DFT results

| Formula | Symmetry | Case | Method | Remark | Result | measured |
|---|---|---|---|---|---|---|
| Sc2AgCu | Cmcm | - | LDA | - | N(E) within ~0.2 eV of EF 0.726 states/eV per atom | - |
| Sc2GeS | R-3m | - | r²SCAN | - | volumetric mass density 4.133 g/cc; average distance from each atom to its closest neighbor 2.692 Å; lattice parameter along the a axis 3.785 Å; cell length c 18.90 Å; Ge-site bond length averaged over the 6 nearest neighbours 2.691 Å | - |
| RbCd4P2As | R-3m | - | PBEsol | - | G_VRH 22.43 GPa; Young's modulus (Voigt–Reuss–Hill average) 57.26 GPa; elastic stiffness coefficient c11 88.50 GPa; elastic stiffness coefficient c12 36.58 GPa; elastic stiffness coefficient c13 22.19 GPa; elastic stiffness coefficient c33 58.14 GPa | - |
| RuCoNiAl3 | P4mm | biaxially strained by +2% in the (001) plane | r²SCAN+rVV10 | - | N(E) within ~0.2 eV of EF 0.365 states/eV per atom; total energy per atom referenced to zero strain 10.49 meV per atom; average in-plane stress (σxx + σyy)/2 (tensile > 0) 6.828 GPa | - |
| AlGaPBi | Cc | - | LC-ωPBE | - | calculated minimum direct band gap 5.419 eV | - |
| BaRu2AsP | I4mm | - | PET-OMAD-S (machine-learned potential) | - | mean atomic volume 20 Å3/atom | - |
| Sc2Zr2BiSb | I4mm | - | PBEsol | - | formation enthalpy -0.7 eV per atom | - |
| CaVZnF6 | P312 | - | r²SCAN+D3(BJ) | - | mean atomic volume 13 Å3/atom | - |
| ordered Mg0.2Hg0.8Se | R3m | in the unit cell of MgCd4Se5 | PBEsol | - | calculated Eg 0.0 eV | - |
| BeZnGe2N4 | I-4 | 1.5 GPa | r²SCAN+D3(BJ)+SOC | - | mean atomic volume 10 Å3/atom | - |
| RuCu2 | Cmcm | - | PBEsol | - | N(E) within ~0.4 eV of EF 0.992 states/eV per atom; G_VRH 62.31 GPa; Young's modulus (Voigt–Reuss–Hill average) 169.8 GPa; direction-averaged ωp 3.951 eV; directionally averaged resistivity–mean free path product 9.336 10⁻¹⁶ Ω m²; Poisson's ratio (Voigt–Reuss–Hill average) 0.362 | - |
| Y3PS2 | P-3m1 | - | r²SCAN | - | mean atomic volume 22 Å3/atom | - |
| HfMo3Ga2C2 | P3m1 | - | SevenNet-l3i5 (machine-learned potential) | - | G_VRH 59.69 GPa; Young's modulus (Voigt–Reuss–Hill average) 159.8 GPa; elastic stiffness coefficient c11 230.8 GPa; elastic stiffness coefficient c12 110.2 GPa; elastic stiffness coefficient c13 140.3 GPa; elastic stiffness coefficient c33 244.1 GPa | - |
| Sn2S2SeTe | P3m1 | - | r²SCAN+rVV10 | doubtful: it includes the strain energy of another functional's geometry | formation enthalpy -0.4 eV per atom | - |
| Ca6SnS8 | Fm-3m | - | PBEsol | - | mean atomic volume 24 Å3/atom | - |
| In2GaAs2P | Cm | - | PBEsol | - | B0 63 GPa | - |
| LaTeCl | P4/nmm | - | MS1 | - | mean atomic volume 29 Å3/atom | - |
| RuSn2 | I4/mcm | biaxially strained by -0.8% in the (100) plane | PBEsol | without LO-TO splitting | highest optical phonon frequency at Γ 242 cm-1 | - |
| Sr4PBiO | I4mm | - | PBEsol | - | formation enthalpy -1.6 eV per atom | - |
| VMn3In2C2 | P3m1 | - | PET-OMat-S (machine-learned potential) | - | B0 122 GPa | - |
| KBr2 | C2/m | - | PET-OMAD-S (machine-learned potential) | - | formation enthalpy -1.3 eV per atom | - |
| TiAuAl | F-43m | - | PBEsol | without LO-TO splitting | highest optical phonon frequency at Γ 277 cm-1 | - |
| HfTa2S5Se | P3m1 | - | r²SCAN+D3(BJ) | - | volumetric mass density 6.934 g/cc; average distance from each atom to its closest neighbor 2.503 Å; lattice parameter along the a axis 3.472 Å; cell length c 17.88 Å; Ta-site bond length averaged over the 6 nearest neighbours 2.511 Å | - |
| rocksalt NaCl | - | - | HSEsol | - | calculated minimum direct band gap 6.406 eV | band gap 8.5 eV (NaCl structure, approximate value) |